compound; system; functional; remark; decadic logarithm of the forward rate coefficient in s⁻¹ at 200 °C; decadic logarithm of the forward rate coefficient in s⁻¹ at 300 °C; decadic logarithm of the forward rate coefficient in s⁻¹ at 400 °C; log10 of the reverse rate constant in s⁻¹ at 300 °C, per site at unit coverages
H2O(ad) → OH(ad) + H(ad) on Cp/Rh(211) (Cp precoverage 1.7 × 10¹⁴ cm⁻²); slab area 1.78 × 10⁻¹⁴ cm² per cell; harmonic transition-state theory on r²SCAN+rVV10//rev-vdW-DF2; "the same calculation in rev-vdW-DF2 missed its lab check on clean surfaces' barriers; the search may have missed a lower arrangement of the layer; the slab's lower magnetic state isn't used"; 6.0; 7.1; 7.9; 1.7